With GGA-PBE, we obtain for rubidium tetrafluoroaluminate (P6_222, hexagonal) a density of 2.04 g/cm³ and a cohesive energy of 4.78 eV/atom.
Calculations on Cs2Cr2Cl5F (Cc, monoclinic) with r²SCAN+U+rVV10 yield a density of 3.60 g/cm³ and an energy above competing phases of 20 meV/atom.
With r²SCAN+rVV10, we obtain for CsTlPb2F6 (R3, rhombohedral) a density of 7.06 g/cm³, an energy above competing phases of 28 meV/atom and a cohesive energy of 3.97 eV/atom.
Calculations on V2RhSb3 (R-3c) with r2SCAN meta-GGA yield a density of 7.68 g/cm³, an energy above competing phases of 122 meV/atom, a cohesive energy of 4.01 eV/atom and a states at Fermi level of 0.48 per eV per atom.